{"formula": "ordered FeGa₀.₅Al₀.₅", "sg": "P4/mmm, no. 123", "case": "neutral Al vacancy, simulation box of 32 atoms", "xc": "GGA-PBEsol", "average DOS within approximately ±0.4 eV of the Fermi level [states/eV per atom]": 0.967, "spin polarization near the Fermi level [%]": -35.97, "largest local spin magnetic moment μ_spin [μB]": 1.739}